Calculated properties

## surface reaction Ru(CH2CHCHCH2)(CO)_ads → Ru(CO)_ads + CH2CHCHCH2_ads over Ru(0001)
optB88-vdW//rev-vdW-DF2 results
remark: this method puts whole depositions too far uphill
reaction energy (each species adsorbed separately): 0.24 eV

## the reaction CH4* → CH3* + H* on Mo(110)
optB88-vdW//rev-vdW-DF2 results
remark: not checked against measurements
reaction energy (each species adsorbed separately): -0.68 eV